{"formula": "CsAg2AsSe3S", "sg": "Ama2", "xc": "r2SCAN", "magnetization M [μB/atom]": 0.00}
{"formula": "WSrBaO5", "sg": "Pnma, no. 62", "xc": "r2SCAN", "ΔEf [eV/atom]": -2.95}
{"formula": "Y7Ga16Pb", "sg": "P6/mmm", "xc": "r2SCAN", "average volume per atom [Å3/atom]": 21.2}
{"formula": "Sn4SbTe3", "sg": "I4/mmm, no. 139", "xc": "r2SCAN+rVV10", "density [g/cm³]": 6.63, "energy relative to competing phases [meV/atom]": 22, "cohesive energy Ec [eV/atom]": 3.22, "Fermi-level density of states [per eV per atom]": 0.41}
{"formula": "V4Ta2O9", "sg": "P-3c1, no. 165", "xc": "HSE06", "average volume per atom [Å3/atom]": 11.1}
{"formula": "RbCuO4H4", "sg": "Amm2, no. 38", "xc": "r2SCAN+rVV10", "rigidity modulus [GPa]": 11, "modulus of elasticity [GPa]": 31}
{"formula": "AgNiLa4", "sg": "F-43m, no. 216", "case": "(111) slab, alternative termination, non-spin-polarized", "xc": "r2SCAN", "specific surface energy [J m-2]": 0.88}
{"formula": "Bi2Co2VSc", "sg": "I-42d, no. 122", "case": "(100) slab, non-spin-polarized", "xc": "r2SCAN", "specific surface energy [J m-2]": 1.48}
{"formula": "CsCl-type CsI", "sg": "Pm-3m", "case": "Te on I's site", "xc": "the study of a defect (r2SCAN+rVV10, against HSE06's band edges)", "defect formation energy at mid-gap under the most favorable growth conditions [eV]": 0.59}
{"formula": "MgNi8In3N2", "sg": "P2/m", "case": "(111) surface, no spin", "xc": "r2SCAN", "specific surface energy [J m-2]": 1.36}
{"formula": "Sc21KTe32", "sg": "P2/m, no. 10", "xc": "r2SCAN+rVV10", "density [g/cm³]": 5.17, "energy relative to competing phases [meV/atom]": 51, "cohesive energy Ec [eV/atom]": 4.53}
{"formula": "Cu3VO4", "sg": "Pnnm", "xc": "r2SCAN+U", "ΔEf [eV/atom]": -1.32}
{"formula": "W10Ta5Rb4N20", "sg": "Amm2, no. 38", "xc": "r2SCAN+rVV10", "density [g/cm³]": 12.03, "energy relative to competing phases [meV/atom]": 32, "cohesive energy Ec [eV/atom]": 6.57, "Fermi-level density of states [per eV per atom]": 0.09}
{"formula": "Ta6MgS3", "sg": "I4/mmm, no. 139", "case": "face: (0 0 1)", "xc": "r2SCAN+rVV10", "area fraction of {001} facets in the Wulff shape [%]": 73}
{"formula": "Mg2BiLi3O6", "sg": "C2/m, no. 12", "xc": "r2SCAN+rVV10", "computed Eg [eV]": 2.79}
{"formula": "Zr2YC2N", "sg": "P4/nmm, no. 129", "xc": "a learned potential, on a structure that the potential relaxed and DFT didn't", "MLIP-relaxed volume (no DFT relaxation) [Å3/atom]": 13.37, "E_f (MLIP energy and geometry, not DFT-relaxed) [eV/atom]": -1.284, "MLIP energy above competing phases (MLIP-relaxed structure, no DFT relaxation) [meV/atom]": 48}
{"formula": "ThSi", "sg": "Cmcm, no. 63", "case": "(010) slab", "xc": "r2SCAN+rVV10", "workfunction [eV]": 2.84}
{"formula": "Ga4CuAs3S2", "sg": "I-4m2, no. 119", "xc": "r2SCAN", "donor level depth EC − ED (hydrogenic model) [meV]": 6.4, "effective donor Bohr radius aD [Å]": 87.3, "static dielectric constant for point-charge screening": 13.0}
{"formula": "Sn2In3ScHg2S12", "sg": "C2/m, no. 12", "case": "interstitial silver atom (Ag_{i})", "xc": "r2SCAN+rVV10", "volume change on inserting one Ag atom [Å³]": 11.6, "difference in total cell magnetic moment (with minus without one interstitial Ag atom) [Bohr magnetons]": 0.00}
{"formula": "Pd3SrBaP3", "sg": "Immm, no. 71", "xc": "r2SCAN", "magnetization M [μB/atom]": 0.00}
{"formula": "RhGaNa2Se4", "sg": "P2/m, no. 10", "xc": "HSE06", "average volume per atom [Å3/atom]": 22.0}
{"formula": "TaKB2O6", "sg": "Cmc21, no. 36", "xc": "r2SCAN", "magnetization M [μB/atom]": 0.00}
{"formula": "HoLaTl2O6", "sg": "Pc, no. 7", "xc": "r2SCAN", "density [g/cm³]": 9.14, "energy relative to competing phases [meV/atom]": 64}
{"formula": "Cu2ReCl6", "sg": "P321", "case": "(10-11) surface, slab: large", "xc": "the study of adsorption in HSE06+D4 (starting from r2SCAN+rVV10's structures)", "E_ads of CO (HSE06+D4) [eV]": -0.88}
{"formula": "V3CrZn4Mg24O32", "sg": "Fmmm, no. 69", "xc": "r2SCAN+U", "largest atomic magnetic moment [Bohr magnetons]": 3.12, "saturation magnetization [T]": 0.00, "E(lowest non-FM order) − E(FM) [meV per magnetic atom]": -52}
{"formula": "InZrB", "sg": "P-3m1, no. 164", "xc": "r2SCAN+rVV10", "average volume per atom [Å3/atom]": 16.7}
{"formula": "Mn9Ge", "sg": "P4/m, no. 83", "case": "(100) slab, slab: large", "xc": "RPBE", "remark": "relaxed again to a volume 10% smaller than its try's", "hydrogen adsorption energy calculated with the RPBE functional [eV]": -0.47, "nitrogen adsorption energy calculated with the RPBE functional [eV]": -1.57, "DFT-RPBE ΔΔE_ads(H − N) [eV]": 1.09}
{"formula": "GaCaLiAsS", "sg": "R-3m, no. 166", "xc": "r2SCAN", "density [g/cm³]": 3.59, "energy relative to competing phases [meV/atom]": 10, "cohesive energy Ec [eV/atom]": 3.79}
{"formula": "La2Sr2As3", "sg": "R-3m, no. 166", "xc": "r2SCAN+rVV10", "rigidity modulus [GPa]": 14.7, "modulus of elasticity [GPa]": 37.9}
{"formula": "WZr2Hf2C5", "sg": "P63/mmc, no. 194", "xc": "PBEsol", "density [g/cm³]": 10.93, "energy relative to competing phases [meV/atom]": 21, "Fermi-level density of states [per eV per atom]": 0.09}
{"formula": "ordered W0.75Mo0.25S2", "sg": "P-6m2, no. 187", "xc": "r2SCAN+rVV10", "magnetization M [μB/atom]": 0.00}
{"formula": "Cu4Sn3Sb", "sg": "P63/mmc", "xc": "r2SCAN+rVV10", "ΔEf [eV/atom]": 0.00}